formula  space group  theory  result
F6 Pb1 Th1  P2/c, #13  r2SCAN + spin-orbit coupling  SOC-induced valence-band spin splitting 0.00 meV; spin-splitting coefficient α$_{VB}$ 0.00 eV Å; energy separation of the spin-split conduction bands 0.00 meV; conduction-band spin-splitting constant α 0.00 eV Å
Cd1 I1 O6 Y1  P$\bar{3}$1c, #163  r2SCAN + spin-orbit coupling  SOC-induced valence-band spin splitting 0.00 meV; spin-splitting coefficient α$_{VB}$ 0.00 eV Å; energy separation of the spin-split conduction bands 0.00 meV; conduction-band spin-splitting constant α 0.00 eV Å
SrSn(AsO4)2  P-3  r2SCAN + spin-orbit coupling  SOC-induced valence-band spin splitting 0.00 meV; spin-splitting coefficient α$_{VB}$ 0.00 eV Å; energy separation of the spin-split conduction bands 0.00 meV; conduction-band spin-splitting constant α 0.00 eV Å
F1 Hg2 Tl1  Pmmn, #59  r2SCAN + spin-orbit coupling  SOC-induced valence-band spin splitting 0.00 meV; spin-splitting coefficient α$_{VB}$ 0.00 eV Å; energy separation of the spin-split conduction bands 0.00 meV; conduction-band spin-splitting constant α 0.00 eV Å
Au$_{2}$O$_{3}$ (gold(III) oxide)  Fdd2, #43  r2SCAN + spin-orbit coupling  SOC-induced valence-band spin splitting 30 meV; energy separation of the spin-split conduction bands 85 meV
C$_{19}$H$_{13}$BrO$_{2}$  P2$_{1}$, #4  r2SCAN + spin-orbit coupling  SOC-induced valence-band spin splitting 0.00 meV; energy separation of the spin-split conduction bands 1 meV
Br1 Cs1 N1  P$\bar{3}$m1, #164  r2SCAN + spin-orbit coupling  SOC-induced valence-band spin splitting 0.00 meV; spin-splitting coefficient α$_{VB}$ 0.00 eV Å; energy separation of the spin-split conduction bands 0.00 meV; conduction-band spin-splitting constant α 0.00 eV Å
Ce2 Hf1 P6 Sr3  C2/m, #12  r2SCAN + spin-orbit coupling  SOC-induced valence-band spin splitting 0.00 meV; spin-splitting coefficient α$_{VB}$ 0.00 eV Å; energy separation of the spin-split conduction bands 0.00 meV; conduction-band spin-splitting constant α 0.00 eV Å
Al$_{2}$Se$_{3}$ (aluminum selenide)  Cc, #9  r2SCAN + spin-orbit coupling  SOC-induced valence-band spin splitting 4 meV; energy separation of the spin-split conduction bands 0.00 meV
Cs1 O1 Rb1 S1 Se1 Si1  C2/m, #12  r2SCAN + spin-orbit coupling  SOC-induced valence-band spin splitting 0.00 meV; spin-splitting coefficient α$_{VB}$ 0.00 eV Å; energy separation of the spin-split conduction bands 0.00 meV; conduction-band spin-splitting constant α 0.00 eV Å
F6 Sn1 Zr1  Cmme, #67  r2SCAN + spin-orbit coupling  SOC-induced valence-band spin splitting 0.00 meV; spin-splitting coefficient α$_{VB}$ 0.00 eV Å; energy separation of the spin-split conduction bands 0.00 meV; conduction-band spin-splitting constant α 0.00 eV Å
C$_{18}$H$_{16}$BrN  P$\bar{1}$, #2  r2SCAN + spin-orbit coupling  SOC-induced valence-band spin splitting 0.00 meV; spin-splitting coefficient α$_{VB}$ 0.00 eV Å; energy separation of the spin-split conduction bands 0.00 meV; conduction-band spin-splitting constant α 0.00 eV Å
As1 Ba6 Br3 N2  C2/m, #12  r2SCAN + spin-orbit coupling  SOC-induced valence-band spin splitting 0.00 meV; spin-splitting coefficient α$_{VB}$ 0.00 eV Å; energy separation of the spin-split conduction bands 0.00 meV; conduction-band spin-splitting constant α 0.00 eV Å
Cl6 Li2 Sn1  P$\bar{3}$1m, #162  r2SCAN + spin-orbit coupling  SOC-induced valence-band spin splitting 0.00 meV; spin-splitting coefficient α$_{VB}$ 0.00 eV Å; energy separation of the spin-split conduction bands 0.00 meV; conduction-band spin-splitting constant α 0.00 eV Å
As1 Ge1 Rb1  R3m, #160  r2SCAN + spin-orbit coupling  SOC-induced valence-band spin splitting 75 meV; energy separation of the spin-split conduction bands 5 meV; conduction-band spin-splitting constant α 0.42 eV Å
CsLiBeH4  P21/m  r2SCAN + spin-orbit coupling  SOC-induced valence-band spin splitting 0.00 meV; spin-splitting coefficient α$_{VB}$ 0.00 eV Å; energy separation of the spin-split conduction bands 0.00 meV; conduction-band spin-splitting constant α 0.00 eV Å
Ca4BiPO  I4mm  r2SCAN + spin-orbit coupling  SOC-induced valence-band spin splitting 0.00 meV; energy separation of the spin-split conduction bands 0.00 meV
Cl6 Mg1 Rb4  R$\bar{3}$c, #167  r2SCAN + spin-orbit coupling  SOC-induced valence-band spin splitting 0.00 meV; spin-splitting coefficient α$_{VB}$ 0.00 eV Å; energy separation of the spin-split conduction bands 0.00 meV; conduction-band spin-splitting constant α 0.00 eV Å
Bi1 Cs1 Te3 Zn1  Cmcm, #63  r2SCAN + spin-orbit coupling  SOC-induced valence-band spin splitting 0.00 meV; spin-splitting coefficient α$_{VB}$ 0.00 eV Å; energy separation of the spin-split conduction bands 0.00 meV; conduction-band spin-splitting constant α 0.00 eV Å
Cd1 O6 Pb1 Y2  R3, #146  r2SCAN + spin-orbit coupling  SOC-induced valence-band spin splitting 18 meV; spin-splitting coefficient α$_{VB}$ 0.23 eV Å; energy separation of the spin-split conduction bands 0.00 meV
Li$_{2}$SeO$_{4}$·H$_{2}$O  P2$_{1}$, #4  r2SCAN + spin-orbit coupling  SOC-induced valence-band spin splitting 0.00 meV; energy separation of the spin-split conduction bands 0.00 meV
Cs1 H8 La1 N4  Cc, #9  r2SCAN + spin-orbit coupling  SOC-induced valence-band spin splitting 0.00 meV; energy separation of the spin-split conduction bands 0.00 meV
Ba3Ti2O7  I4/mmm  r2SCAN + spin-orbit coupling  SOC-induced valence-band spin splitting 0.00 meV; spin-splitting coefficient α$_{VB}$ 0.00 eV Å; energy separation of the spin-split conduction bands 0.00 meV; conduction-band spin-splitting constant α 0.00 eV Å
hexagonal delafossite copper scandium oxide  -  r2SCAN + spin-orbit coupling  SOC-induced valence-band spin splitting 0.00 meV; spin-splitting coefficient α$_{VB}$ 0.00 eV Å; energy separation of the spin-split conduction bands 0.00 meV; conduction-band spin-splitting constant α 0.00 eV Å
KAc2AlO5  I4/mcm  r2SCAN + spin-orbit coupling  SOC-induced valence-band spin splitting 0.00 meV; spin-splitting coefficient α$_{VB}$ 0.00 eV Å; energy separation of the spin-split conduction bands 0.00 meV; conduction-band spin-splitting constant α 0.00 eV Å
F2 O6 P2 Te1  P$\bar{3}$, #147  r2SCAN + spin-orbit coupling  SOC-induced valence-band spin splitting 0.00 meV; spin-splitting coefficient α$_{VB}$ 0.00 eV Å; Δ$_{SO}$ (conduction band) 0.79 eV; energy separation of the spin-split conduction bands 0.00 meV; conduction-band spin-splitting constant α 0.00 eV Å
Co1 Sb1 Th1  F$\bar{4}$3m, #216  r2SCAN + spin-orbit coupling  SOC-induced valence-band spin splitting 320 meV; energy separation of the spin-split conduction bands 0.00 meV
O8 S2 Sn1 Zn1  R$\bar{3}$, #148  r2SCAN + spin-orbit coupling  SOC-induced valence-band spin splitting 0.00 meV; spin-splitting coefficient α$_{VB}$ 0.00 eV Å; energy separation of the spin-split conduction bands 0.00 meV; conduction-band spin-splitting constant α 0.00 eV Å
C$_{12}$H$_{19}$NO$_{2}$  Cc, #9  r2SCAN + spin-orbit coupling  SOC-induced valence-band spin splitting 0.00 meV; energy separation of the spin-split conduction bands 0.00 meV
C$_{12}$H$_{10}$BiBr$_{3}$N$_{2}$  P$\bar{1}$, #2  r2SCAN + spin-orbit coupling  SOC-induced valence-band spin splitting 0.00 meV; spin-splitting coefficient α$_{VB}$ 0.00 eV Å; energy separation of the spin-split conduction bands 0.00 meV; conduction-band spin-splitting constant α 0.00 eV Å
C$_{10}$H$_{10}$F$_{2}$O$_{6}$  P$\bar{1}$, #2  r2SCAN + spin-orbit coupling  SOC-induced valence-band spin splitting 0.00 meV; spin-splitting coefficient α$_{VB}$ 0.00 eV Å; energy separation of the spin-split conduction bands 0.00 meV; conduction-band spin-splitting constant α 0.00 eV Å
Ba2 O6 V1 Y1  Fm$\bar{3}$m, #225  r2SCAN + spin-orbit coupling  SOC-induced valence-band spin splitting 0.00 meV; spin-splitting coefficient α$_{VB}$ 0.00 eV Å; energy separation of the spin-split conduction bands 0.00 meV; conduction-band spin-splitting constant α 0.00 eV Å